Simulation summary

- Sr3Rh2Sb2 (Pbcm): DFT-r2SCAN bulk modulus 59 GPa